When the (100) surface of Sr2TaO4 in I4/mmm (8.0 Å film) is calculated with HSE06 hybrid DFT, the work function is 2.75 eV.

We ran MS-PBEl on a neutral interstitial boron atom (B_i) in Zr3TiMoC5 in Cm (relative to the pure elements, supercell of 30 atoms) (remark: doubtful: it includes the strain energy of another functional's geometry) and found that its defect formation energy is 1.45 eV.

When a neutral platinum-site vacancy (V_Pt) (4-fold site) in SrPt4ZnSb in P-1 (supercell of 42 atoms) is calculated with r2SCAN meta-GGA, the density of states within about 0.4 eV of the Fermi level is 0.290 states/eV per atom.

We ran TPSS on the (11-20) face of AlBNP in P3m1 (4.7 Å slab) (remark: doubtful: it includes the strain energy of another functional's geometry) and found that its surface energy is 1.36 J/m2.

When a (101) slab of Sr2YCu3O6 (about 11 Å thick, orientation given in the ordered crystal's axes, with zinc in place of the outermost copper) is calculated with HSE06 hybrid DFT, the density of states within about 0.2 eV of the Fermi level is 0.081 states/eV per atom.

We ran HSE03 on the (110) surface of Ag2PbBr4 in C2/m (4.2 Å film) and found that its calculated smallest direct gap is 2.371 eV.

When 9R-BaGeO3 is calculated with DFT-LDA, the energy of formation is -2.70 eV/atom.

We ran HSE06 hybrid DFT on Co3Cu3Te8 in R-3m and found that its density of states within about 0.4 eV of the Fermi level is 0.314 states/eV per atom.

We ran DD-PBE0 on a neutral cadmium interstitial (Cd_i) in CdHg2Zn3S6 in P3m1 (supercell of 48 atoms) and found that its calculated widest gap near the Fermi level is 0.940 eV and its calculated gap between filled and empty levels is 0.940 eV.

We ran DFT (PBEsol) on Rb2AgBiCl6 in I4/m and found that its calculated band gap is 1.93 eV.

We ran rev-vdW-DF2 on tantalum replacing hafnium (Ta_Hf) in HfZr2Cu in P4/mmm (substitution level 1/8) (remark: doubtful: it includes the strain energy of another functional's geometry) and found that its substitution energy is 0.49 eV.

We ran DFT (PBEsol) on Co substituting for Pt in Pt3Cu5 in R-3m (1 in 12) and found that its density of states within about 0.4 eV of the Fermi level is 0.574 states/eV per atom, its spin polarisation near the Fermi level is -14.13 % and its largest spin moment on one atom is 1.614 μB.

We ran HSE06 hybrid DFT on a neutral barium-site vacancy (V_Ba) in Ba4SrCa3 in P4/mmm (supercell of 32 atoms) and found that its density of states within about 0.4 eV of the Fermi level is 1.369 states/eV per atom.

When a neutral N vacancy (site 2 of 7) in Sc4In2AlN7 in Imm2 (28-atom cell) is calculated with HSE06 hybrid DFT (remark: doubtful), the net spin moment of the cell is 0.250 μB and the largest spin moment on one atom is 0.029 μB.

We ran HSE06 hybrid DFT on HgZn7SeTe7 in Pm and found that its calculated widest gap near the Fermi level is 1.442 eV and its calculated gap between filled and empty levels is 1.442 eV.

We ran DFT (PBEsol) on the (0001) surface of Au3SnBi3 in R-3 (11.3 Å film) and found that its work function is 4.36 eV.